Relaxed structures from a DFT study of Pd on Si's site at the 90° Shockley partial in Si (Fd-3m)

They can include metastable forms and reference structures, such as a clean host or a free molecule. Learned potentials proposed many of the starting structures, and made any amorphous part.

The defect in the dipole's cell (PdSi575), relaxed in r2SCAN:
576
Lattice="18.8433 -18.9121 -0.0004 21.0148 18.9121 -0.0003 0 0 15.3992" pbc="T T T"
Si 16.456 -12.988 0.045
Si 23.084 -12.987 0.046
Si 18.671 -12.2 0.04
Si 25.256 -12.149 0.04
Si 11.934 -9.841 0.03
Si 18.64 -9.839 -0.001
Si 14.172 -9.042 -0.001
Si 9.704 -5.787 0.047
Si 30.757 3.405 0.049
Si 30.732 5.811 0.035
Si 32.959 6.675 0.044
Si 26.26 9.043 0.002
Si 28.496 9.854 0.031
Si 15.162 12.177 0.034
Si 21.753 12.209 0.037
Si 17.337 13.003 0.038
Si 23.969 12.995 0.047
Si 21.007 -16.15 0.1
Si 16.553 -15.349 0.085
Si 7.474 -6.657 0.051
Si 9.694 -3.37 0.068
Si 31.79 -2.865 0.07
Si 5.064 -2.748 0.107
Si 35.355 2.759 0.095
Si 8.647 2.9 0.13
Si 4.34 3.571 0.102
Si 17.236 15.355 0.088
Si 23.869 15.356 0.09
Si 19.413 16.163 0.096
Si 37.928 -0.393 0.185
Si 2.477 0.404 0.189
Si 35.66 0.399 0.237
Si 31.329 -0.579 0.263
Si 4.735 -0.392 0.259
Si 9.089 0.621 0.533
Si 11.36 0.632 1.425
Pd 29.32 -0.404 1.622
Si 15.748 -0.393 1.693
Si 24.718 0.38 1.699
Si 13.148 -3.471 1.825
Si 19.901 -3.54 1.831
Si 26.468 -3.53 1.845
Si 15.449 -2.738 1.821
Si 22.139 -2.737 1.825
Si 22.439 -0.39 1.754
Si 18.012 0.396 1.756
Si 18.289 2.745 1.818
Si 24.99 2.728 1.823
Si 11.776 2.914 1.786
Si 27.296 3.442 1.831
Si 20.527 3.547 1.83
Si 13.991 3.602 1.804
Si 14.052 5.941 1.844
Si 15.292 -9.839 1.928
Si 21.953 -9.834 1.921
Si 28.517 -9.79 1.87
Si 17.524 -9.054 1.918
Si 24.151 -9.019 1.913
Si 30.721 -6.764 1.862
Si 17.558 -6.69 1.877
Si 24.177 -6.669 1.878
Si 13.084 -5.852 1.88
Si 19.792 -5.9 1.871
Si 26.388 -5.886 1.864
Si 28.639 -2.686 1.868
Si 27.351 5.833 1.884
Si 20.634 5.907 1.868
Si 16.259 6.707 1.866
Si 22.868 6.694 1.878
Si 9.685 6.805 1.863
Si 16.279 9.051 1.905
Si 22.9 9.058 1.917
Si 11.896 9.827 1.867
Si 25.133 9.839 1.929
Si 18.476 9.855 1.915
Si 17.693 -16.14 2.018
Si 19.891 -15.346 2.016
Si 13.087 -13.019 1.976
Si 19.788 -12.989 1.97
Si 15.315 -12.211 1.964
Si 21.987 -12.191 1.964
Si 10.814 -9.026 1.957
Si 10.826 -6.62 1.96
Si 32.899 -5.959 1.956
Si 6.317 -5.888 1.981
Si 32.83 -3.624 2.014
Si 6.243 -3.514 2.019
Si 34.97 -2.761 2.019
Si 8.464 -2.648 2.029
Si 31.945 2.662 2.007
Si 5.438 2.77 2.037
Si 34.173 3.519 2.008
Si 7.567 3.664 2.042
Si 7.507 5.996 1.97
Si 29.601 6.623 1.954
Si 29.611 9.029 1.956
Si 18.437 12.21 1.957
Si 25.107 12.212 1.966
Si 20.636 13.002 1.967
Si 20.53 15.358 2.011
Si 22.727 16.151 2.021
Si 1.403 -0.401 2.106
Si 39.007 0.41 2.098
Si 34.529 -0.428 2.155
Si 5.803 0.423 2.208
Si 32.185 0.299 2.274
Si 8.085 -0.309 2.392
Si 12.376 -0.301 3.42
Si 27.929 0.158 3.491
Si 14.671 0.409 3.593
Si 29.626 -3.706 3.75
Si 12.024 -2.644 3.742
Si 19.091 -0.399 3.686
Si 25.66 -0.42 3.668
Si 21.352 0.404 3.688
Si 28.388 2.554 3.734
Si 14.999 2.753 3.721
Si 17.222 3.54 3.745
Si 10.774 3.762 3.736
Si 18.634 -9.845 3.848
Si 25.226 -9.819 3.842
Si 14.165 -9.051 3.849
Si 20.848 -9.052 3.84
Si 27.422 -9.042 3.798
Si 14.196 -6.668 3.809
Si 20.875 -6.696 3.802
Si 27.423 -6.72 3.786
Si 29.632 -6.024 3.774
Si 16.451 -5.901 3.797
Si 23.086 -5.896 3.797
Si 16.551 -3.537 3.753
Si 23.175 -3.546 3.763
Si 18.814 -2.75 3.753
Si 25.384 -2.758 3.754
Si 21.616 2.756 3.751
Si 23.881 3.536 3.751
Si 17.325 5.897 3.785
Si 23.976 5.9 3.796
Si 10.779 6.068 3.775
Si 12.997 6.749 3.773
Si 19.54 6.698 3.796
Si 26.232 6.66 3.807
Si 26.259 9.045 3.849
Si 12.997 9.072 3.791
Si 19.571 9.057 3.835
Si 15.194 9.845 3.831
Si 21.787 9.848 3.846
Si 21.006 -16.151 3.949
Si 16.548 -15.352 3.934
Si 16.452 -12.992 3.894
Si 23.083 -12.989 3.895
Si 18.667 -12.204 3.888
Si 25.255 -12.154 3.889
Si 11.926 -9.855 3.88
Si 7.474 -6.658 3.9
Si 9.704 -5.787 3.896
Si 9.695 -3.37 3.918
Si 35.348 2.756 3.942
Si 30.708 3.353 3.903
Si 30.709 5.778 3.89
Si 32.941 6.654 3.896
Si 28.495 9.854 3.88
Si 15.158 12.181 3.873
Si 21.753 12.209 3.885
Si 17.334 13.005 3.885
Si 23.969 12.995 3.895
Si 17.232 15.358 3.936
Si 23.869 15.356 3.938
Si 19.41 16.162 3.94
Si 31.761 -2.867 3.968
Si 5.065 -2.748 3.956
Si 37.908 -0.395 4.01
Si 2.476 0.402 4.036
Si 8.648 2.9 3.979
Si 4.339 3.57 3.951
Si 4.735 -0.392 4.108
Si 35.63 0.393 4.053
Si 31.25 -0.599 4.336
Si 9.092 0.621 4.383
Si 29.011 -0.629 5.347
Si 11.363 0.632 5.275
Si 15.747 -0.392 5.543
Si 22.382 -0.388 5.633
Si 18.012 0.396 5.606
Si 24.626 0.405 5.6
Si 11.777 2.914 5.635
Si 28.52 -9.792 5.719
Si 30.732 -6.769 5.709
Si 17.555 -6.692 5.728
Si 24.158 -6.697 5.726
Si 13.083 -5.853 5.729
Si 19.787 -5.901 5.723
Si 26.362 -5.928 5.709
Si 26.42 -3.592 5.676
Si 13.148 -3.471 5.675
Si 19.891 -3.542 5.687
Si 28.637 -2.913 5.68
Si 15.449 -2.738 5.672
Si 22.123 -2.738 5.685
Si 18.289 2.745 5.667
Si 24.966 2.744 5.683
Si 27.276 3.445 5.669
Si 20.526 3.548 5.679
Si 13.992 3.601 5.654
Si 27.342 5.837 5.724
Si 14.053 5.941 5.693
Si 20.633 5.907 5.717
Si 16.26 6.707 5.714
Si 22.867 6.694 5.726
Si 9.686 6.803 5.713
Si 11.9 9.823 5.713
Si 13.089 -13.017 5.825
Si 19.783 -12.995 5.819
Si 15.316 -12.209 5.813
Si 21.981 -12.2 5.814
Si 15.292 -9.838 5.778
Si 21.944 -9.846 5.77
Si 17.524 -9.055 5.768
Si 10.812 -9.028 5.806
Si 24.139 -9.04 5.763
Si 10.826 -6.621 5.809
Si 32.913 -5.972 5.807
Si 6.317 -5.888 5.83
Si 7.508 5.995 5.819
Si 29.594 6.62 5.803
Si 29.608 9.028 5.805
Si 16.279 9.052 5.75
Si 22.899 9.058 5.765
Si 25.132 9.841 5.777
Si 18.477 9.854 5.764
Si 18.437 12.209 5.804
Si 25.107 12.213 5.814
Si 20.636 13.002 5.814
Si 17.689 -16.144 5.865
Si 19.888 -15.351 5.864
Si 32.852 -3.64 5.871
Si 6.244 -3.515 5.868
Si 34.982 -2.755 5.873
Si 8.465 -2.648 5.878
Si 1.395 -0.403 5.947
Si 38.993 0.405 5.932
Si 31.953 2.661 5.861
Si 5.438 2.77 5.886
Si 34.175 3.524 5.856
Si 7.567 3.663 5.891
Si 20.53 15.359 5.857
Si 22.728 16.149 5.868
Si 34.599 -0.411 6.024
Si 5.805 0.422 6.055
Si 8.086 -0.31 6.24
Si 32.315 0.321 6.178
Si 12.378 -0.3 7.272
Si 28.023 0.31 7.317
Si 14.675 0.411 7.447
Si 19.071 -0.398 7.549
Si 25.735 -0.401 7.476
Si 27.42 -9.051 7.648
Si 27.422 -6.733 7.633
Si 29.642 -6.062 7.636
Si 16.45 -5.9 7.648
Si 23.094 -5.888 7.646
Si 29.651 -3.762 7.613
Si 16.547 -3.537 7.605
Si 23.195 -3.533 7.609
Si 18.807 -2.75 7.608
Si 25.416 -2.744 7.592
Si 12.025 -2.643 7.592
Si 21.32 0.411 7.56
Si 28.395 2.649 7.6
Si 14.999 2.756 7.573
Si 21.607 2.76 7.606
Si 17.224 3.54 7.597
Si 23.869 3.548 7.611
Si 10.773 3.761 7.586
Si 17.325 5.897 7.635
Si 10.779 6.067 7.625
Si 12.997 6.748 7.622
Si 19.542 6.697 7.648
Si 12.999 9.07 7.642
Si 16.455 -12.988 7.743
Si 23.082 -12.993 7.745
Si 18.67 -12.201 7.738
Si 25.254 -12.159 7.739
Si 11.929 -9.849 7.73
Si 18.637 -9.841 7.698
Si 25.224 -9.826 7.692
Si 14.168 -9.047 7.699
Si 20.851 -9.049 7.69
Si 7.474 -6.656 7.749
Si 14.196 -6.666 7.659
Si 20.881 -6.691 7.652
Si 9.704 -5.787 7.746
Si 30.717 5.794 7.74
Si 23.97 5.909 7.65
Si 26.228 6.664 7.655
Si 32.948 6.664 7.745
Si 26.257 9.048 7.696
Si 19.571 9.056 7.685
Si 15.198 9.838 7.681
Si 21.787 9.846 7.696
Si 28.494 9.855 7.729
Si 15.168 12.171 7.724
Si 21.753 12.207 7.734
Si 17.341 13.002 7.736
Si 23.969 12.992 7.745
Si 21.005 -16.153 7.796
Si 16.554 -15.348 7.783
Si 9.695 -3.37 7.768
Si 31.775 -2.889 7.812
Si 5.065 -2.749 7.804
Si 35.357 2.759 7.792
Si 8.647 2.899 7.829
Si 30.726 3.379 7.755
Si 4.338 3.567 7.8
Si 17.243 15.355 7.785
Si 23.869 15.354 7.786
Si 19.419 16.161 7.791
Si 37.939 -0.394 7.872
Si 2.475 0.401 7.878
Si 35.681 0.403 7.921
Si 4.734 -0.393 7.952
Si 31.325 -0.608 8.181
Si 9.089 0.621 8.233
Si 29.073 -0.622 9.135
Si 11.36 0.632 9.125
Si 15.748 -0.392 9.401
Si 24.673 0.405 9.423
Si 26.435 -3.587 9.518
Si 13.148 -3.47 9.526
Si 19.899 -3.539 9.535
Si 28.651 -2.9 9.506
Si 15.449 -2.737 9.525
Si 22.134 -2.735 9.53
Si 22.413 -0.386 9.471
Si 18.013 0.397 9.473
Si 18.288 2.747 9.522
Si 24.976 2.75 9.528
Si 11.776 2.915 9.486
Si 20.527 3.548 9.538
Si 27.275 3.487 9.529
Si 13.989 3.606 9.506
Si 14.049 5.947 9.548
Si 15.295 -9.835 9.628
Si 21.947 -9.843 9.62
Si 28.52 -9.797 9.57
Si 17.526 -9.052 9.618
Si 24.142 -9.037 9.612
Si 30.74 -6.789 9.57
Si 17.558 -6.689 9.578
Si 24.164 -6.693 9.573
Si 13.085 -5.851 9.58
Si 19.791 -5.899 9.572
Si 26.37 -5.924 9.553
Si 20.633 5.908 9.572
Si 27.34 5.863 9.581
Si 16.259 6.705 9.565
Si 22.868 6.695 9.584
Si 9.685 6.799 9.563
Si 16.28 9.048 9.602
Si 22.899 9.059 9.619
Si 11.904 9.809 9.571
Si 25.133 9.835 9.631
Si 18.478 9.852 9.614
Si 17.697 -16.14 9.714
Si 19.893 -15.348 9.714
Si 13.094 -13.013 9.674
Si 19.787 -12.992 9.669
Si 15.32 -12.206 9.663
Si 21.984 -12.197 9.663
Si 10.815 -9.022 9.656
Si 10.827 -6.618 9.659
Si 32.92 -5.985 9.656
Si 6.316 -5.887 9.68
Si 32.866 -3.655 9.716
Si 6.242 -3.514 9.718
Si 34.993 -2.759 9.72
Si 8.463 -2.648 9.728
Si 31.964 2.662 9.708
Si 5.436 2.768 9.736
Si 34.184 3.528 9.705
Si 7.565 3.661 9.741
Si 7.506 5.992 9.67
Si 29.597 6.632 9.653
Si 29.61 9.036 9.655
Si 18.441 12.206 9.655
Si 25.107 12.21 9.666
Si 20.639 13 9.665
Si 20.535 15.356 9.708
Si 22.732 16.149 9.719
Si 1.414 -0.402 9.798
Si 39.025 0.411 9.785
Si 34.628 -0.411 9.872
Si 5.798 0.421 9.905
Si 32.35 0.321 10.029
Si 8.081 -0.309 10.09
Si 12.373 -0.301 11.121
Si 28.061 0.322 11.108
Si 25.773 -0.396 11.31
Si 14.666 0.411 11.296
Si 25.431 -2.737 11.434
Si 12.023 -2.643 11.442
Si 19.104 -0.398 11.403
Si 21.371 0.404 11.419
Si 28.408 2.657 11.438
Si 14.997 2.756 11.422
Si 17.221 3.543 11.449
Si 10.772 3.763 11.438
Si 18.641 -9.838 11.548
Si 25.226 -9.823 11.541
Si 14.171 -9.043 11.548
Si 20.855 -9.045 11.54
Si 27.422 -9.047 11.497
Si 14.199 -6.663 11.509
Si 20.886 -6.687 11.501
Si 27.427 -6.728 11.481
Si 29.644 -6.046 11.482
Si 16.454 -5.897 11.498
Si 23.101 -5.883 11.493
Si 29.659 -3.743 11.453
Si 16.555 -3.534 11.455
Si 23.207 -3.527 11.455
Si 18.819 -2.748 11.458
Si 21.62 2.757 11.459
Si 23.884 3.537 11.467
Si 17.324 5.9 11.488
Si 23.977 5.901 11.505
Si 10.778 6.068 11.478
Si 19.54 6.699 11.499
Si 26.234 6.659 11.52
Si 12.994 6.754 11.481
Si 12.995 9.078 11.508
Si 19.571 9.058 11.537
Si 15.199 9.833 11.533
Si 21.787 9.848 11.549
Si 21.005 -16.152 11.649
Si 16.562 -15.343 11.632
Si 16.461 -12.984 11.593
Si 23.082 -12.991 11.595
Si 18.675 -12.198 11.588
Si 25.255 -12.157 11.589
Si 11.932 -9.844 11.579
Si 7.473 -6.655 11.6
Si 9.704 -5.786 11.596
Si 9.693 -3.369 11.618
Si 31.794 -2.894 11.65
Si 35.368 2.765 11.639
Si 30.736 3.39 11.597
Si 30.723 5.803 11.586
Si 32.954 6.67 11.593
Si 26.259 9.045 11.556
Si 28.494 9.858 11.58
Si 15.17 12.164 11.575
Si 21.753 12.209 11.587
Si 17.343 12.999 11.586
Si 23.969 12.993 11.597
Si 17.248 15.351 11.634
Si 23.869 15.355 11.639
Si 19.423 16.16 11.64
Si 5.064 -2.749 11.657
Si 37.964 -0.392 11.714
Si 2.474 0.402 11.738
Si 8.646 2.9 11.68
Si 4.338 3.568 11.651
Si 4.733 -0.392 11.809
Si 35.721 0.411 11.757
Si 31.361 -0.611 12.007
Si 9.087 0.621 12.083
Si 29.11 -0.601 12.933
Si 11.357 0.631 12.976
Si 15.746 -0.392 13.244
Si 28.657 -2.873 13.347
Si 22.475 -0.389 13.338
Si 18.011 0.397 13.31
Si 24.772 0.385 13.305
Si 11.775 2.913 13.336
Si 28.518 -9.786 13.423
Si 17.564 -6.685 13.428
Si 24.168 -6.688 13.422
Si 30.72 -6.743 13.44
Si 13.085 -5.851 13.429
Si 19.799 -5.895 13.422
Si 26.373 -5.916 13.399
Si 26.445 -3.579 13.364
Si 13.148 -3.47 13.375
Si 19.911 -3.536 13.386
Si 15.449 -2.737 13.372
Si 22.152 -2.733 13.382
Si 18.289 2.746 13.369
Si 24.996 2.735 13.386
Si 27.299 3.443 13.394
Si 20.527 3.549 13.384
Si 13.989 3.601 13.355
Si 27.354 5.837 13.443
Si 14.051 5.941 13.397
Si 20.633 5.908 13.42
Si 16.258 6.707 13.417
Si 22.868 6.695 13.431
Si 9.685 6.807 13.415
Si 11.893 9.843 13.433
Si 13.102 -13.004 13.523
Si 19.786 -12.992 13.52
Si 15.326 -12.2 13.512
Si 21.984 -12.196 13.514
Si 15.299 -9.83 13.478
Si 21.948 -9.841 13.47
Si 10.815 -9.023 13.506
Si 17.531 -9.048 13.468
Si 24.144 -9.032 13.461
Si 10.827 -6.618 13.509
Si 32.919 -5.988 13.504
Si 6.317 -5.888 13.531
Si 31.979 2.684 13.546
Si 7.507 5.998 13.521
Si 29.602 6.631 13.503
Si 29.611 9.035 13.504
Si 16.279 9.052 13.457
Si 22.9 9.059 13.469
Si 25.133 9.839 13.482
Si 18.477 9.854 13.466
Si 18.439 12.208 13.508
Si 25.107 12.212 13.517
Si 20.637 13.003 13.518
Si 17.693 -16.142 13.568
Si 19.891 -15.348 13.566
Si 32.866 -3.665 13.56
Si 6.242 -3.514 13.569
Si 34.992 -2.763 13.564
Si 8.463 -2.648 13.579
Si 5.438 2.771 13.587
Si 34.195 3.539 13.552
Si 7.566 3.665 13.592
Si 20.531 15.359 13.563
Si 22.729 16.15 13.572
Si 1.403 -0.401 13.659
Si 34.671 -0.409 13.692
Si 39.006 0.408 13.651
Si 5.802 0.423 13.758
Si 32.425 0.355 13.813
Si 8.083 -0.309 13.942
Si 12.374 -0.301 14.97
Si 28.31 0.233 15.02
Si 14.669 0.409 15.143
Si 19.092 -0.399 15.238
Si 25.917 -0.428 15.2
Si 21.353 0.404 15.243
Si 27.423 -6.704 15.336
Si 16.454 -5.898 15.347
Si 23.106 -5.882 15.344
Si 16.553 -3.535 15.302
Si 23.218 -3.527 15.309
Si 18.815 -2.748 15.302
Si 25.449 -2.744 15.293
Si 12.024 -2.644 15.292
Si 28.466 2.624 15.32
Si 14.998 2.753 15.271
Si 21.618 2.756 15.303
Si 17.222 3.541 15.296
Si 23.883 3.537 15.31
Si 10.772 3.762 15.287
Si 17.325 5.898 15.336
Si 23.977 5.9 15.35
Si 10.778 6.068 15.326
Si 19.54 6.699 15.348
Si 12.995 6.75 15.325
Si 12.996 9.072 15.347
Si 25.228 -9.813 15.392
Si 20.856 -9.045 15.39
Si 27.423 -9.03 15.35
Si 14.199 -6.662 15.358
Si 20.89 -6.686 15.352
Si 29.619 -5.966 15.356
Si 29.619 -3.629 15.351
Si 26.235 6.657 15.366
Si 19.571 9.058 15.386
Si 15.195 9.842 15.387
Si 21.787 9.848 15.397
